Computed values

Formula & Symmetry & System & Method & Result \\
\hline
Ag$_{12}$In$_{3}$Sn & P4/mmm & - & BLYP & density of states within about 0.4 eV of the Fermi level 0.299 states/eV per atom \\
gamma-MoNi$_{3}$ & - & +0.8% biaxial strain parallel to (001) & EAM (force field) & energy relative to the unstrained cell 0.867 meV/atom; mean in-plane stress, positive in tension 1.445 GPa \\